Rb7TeCl5 in Cmcm | r2SCAN+rVV10 | tellurium electric field gradient (Vzz) -12.7 ×10²¹ V/m² | asymmetry parameter η of the Te EFG tensor 0.04
FrKNaBi in P-3m1, no. 164 | r2SCAN+rVV10 | francium electric field gradient (Vzz) -0.93 ×10²¹ V/m² | asymmetry parameter η of the Fr EFG tensor 0.00 | potassium electric field gradient (Vzz) -0.57 ×10²¹ V/m² | asymmetry parameter η of the K EFG tensor 0.00 | abs(CQ) for K 0.836 MHz | highest nuclear quadrupole resonance frequency of potassium 0.418 MHz
TiNbAs2 in P-3m1 | r²SCAN | titanium electric field gradient (Vzz) -3.21 ×10²¹ V/m² | asymmetry parameter η of the Ti EFG tensor 0.00 | abs(CQ) for Ti 19.2 MHz | highest nuclear quadrupole resonance frequency of titanium 4.10 MHz | niobium electric field gradient (Vzz) -7.67 ×10²¹ V/m² | asymmetry parameter η of the Nb EFG tensor 0.00
YCoGa in C2/m, no. 12 | r²SCAN | yttrium electric field gradient (Vzz) -4.52 ×10²¹ V/m² | asymmetry parameter η of the Y EFG tensor 0.25 | cobalt electric field gradient (Vzz) 3.38 ×10²¹ V/m² | asymmetry parameter η of the Co EFG tensor 0.25 | abs(CQ) for Co 34.4 MHz | highest nuclear quadrupole resonance frequency of cobalt 7.31 MHz